compound  space group  system  functional  result
Er6CoBr10  P-1  -  r2SCAN+rVV10  cell volume per atom 29.1 Å³ per atom
beta-Li3BN2  -  conduction-band electrons  r2SCAN with spin–orbit coupling  Seebeck coefficient α for a doping density of 1e+18/cm³ at room temperature -505 uV/K; Seebeck coefficient α for a doping density of 1e+19/cm³ at room temperature -313 uV/K; Seebeck coefficient α for a doping density of 1e+20/cm³ at room temperature -147 uV/K; Seebeck coefficient α for a doping density of 1e+21/cm³ at room temperature -38 uV/K